First-principles data

Within GGA-PBEsol, tetragonal Hf3ZrO8 [I-42m] is found to have a me* of 0.82 m₀. Cu3AgCd2Si2Se4Te4 [C2] (on the lattice of Cu3AgCd2Si2S4Te4) was studied in r²SCAN, where its me* equals 0.14 m₀. Within GGA-PBEsol, orthorhombic Rb3TaSeTe3 [Cmc21] (Cm ordering, 40% unlike pairs) is found to have a me* of 0.92 m₀. Within SCAN+rVV10, monoclinic NaAuCl4 [C2/c] is found to have a me* of 1.38 m₀. Within MVS, MgAlInPbO6 [R3] is found to have a me* of 0.29 m₀. monoclinic C6H18BGaO [P21/c] (at 0.5 GPa) was studied in optB88-vdW, where its me* equals 0.90 m₀. SrAu2F12 [P-4m2] was studied in r2SCAN+D3(BJ), where its me* equals 1.45 m₀. rhombohedral PbTaNbV2O11 [R3m] ((0001) biaxial strain, ε = -1%) was studied in r²SCAN, where its me* equals 0.93 m₀. Within r²SCAN, As2S2Se [R-3m] (+1.5% biaxial strain in the (0001) plane) is found to have a me* of 0.19 m₀. monoclinic Cu4Zn2SiGeS8 [C2] (+3% [010] uniaxial strain, lateral dimensions fixed) was studied in r²SCAN, where its me* equals 0.24 m₀. tetragonal NaNbO3 [P4mm] (+3.6% shear, axes [001] and [110]) was studied in GGA-PBEsol, where its me* equals 0.48 m₀. hexagonal MgHCl [P63/mmc] was studied in GLLB-SC, where its me* equals 0.49 m₀. Mg2Al2MnS6 [C2/m] was studied in BEEF-vdW, where its me* equals 0.69 m₀. Within GGA-PBEsol, orthorhombic MgZnNa4Si2Se8 [Amm2] (at 2 GPa) is found to have a me* of 0.21 m₀. CuPt-ordered Ga2PAs (at 1 GPa) was studied in GLLB-SC (remark: doubtful), where its me* equals 0.13 m₀. rhombohedral ScHI2 [R3m] (+3% shear, axes [1-100] and [0001]) was studied in rVV10 (remark: doubtful), where its me* equals 1.07 m₀.